First-principles data

## RbTlPdBr4 [Pmmm]
r2SCAN+rVV10 results
distance to the next valence band: 0.06 eV

## AgTaO$_{3}$ [Pnma]
r2SCAN results
distance to the next valence band: 0.00 eV

## C$_{22}$H$_{18}$N$_{4}$O$_{2}$S$_{2}$ [P$\bar{1}$]
r2SCAN+rVV10 results
distance to the next valence band: 0.00 eV

## K$_{3}$NaZn$_{2}$F$_{8}$ [P$\bar{3}$m1]
r2SCAN results
distance to the next valence band: 0.00 eV

## TlNi$_{2}$S$_{3}$ [R$\bar{3}$m]
r2SCAN results
distance to the next valence band: 0.19 eV

## N-Nb2O5 [C2/m]
r2SCAN results
distance to the next valence band: 0.01 eV

## Cs$_{3}$Y$_{2}$ScSe$_{6}$ [C2/m]
r2SCAN+rVV10 results
distance to the next valence band: 0.00 eV

## RbIBr$_{2}$ [P6$_{3}$/mmc]
r2SCAN+rVV10 results
distance to the next valence band: 0.00 eV

## MgCd3Te4 [P-43m]
r2SCAN+rVV10 results
distance to the next valence band: 0.00 eV

## C$_{15}$H$_{17}$ClN$_{2}$ [P$\bar{1}$]
r2SCAN+rVV10 results
distance to the next valence band: 0.15 eV

## Na$_{4}$Ag$_{2}$BiAs [Amm2]
r2SCAN results
distance to the next valence band: 0.12 eV

## K$_{4}$BiIn$_{3}$O$_{8}$ [R$\bar{3}$m]
r2SCAN results
distance to the next valence band: 1.52 eV

## LiCuF$_{4}$ [P2$_{1}$/c]
r2SCAN results
distance to the next valence band: 0.35 eV

## Ba$_{2}$NF [I4$_{1}$/amd]
r2SCAN results
distance to the next valence band: 0.00 eV

## MgHfO$_{3}$ [R3c]
r2SCAN results
distance to the next valence band: 0.00 eV

## LiAgHfCl$_{6}$ [P$\bar{3}$1c]
r2SCAN results
distance to the next valence band: 0.00 eV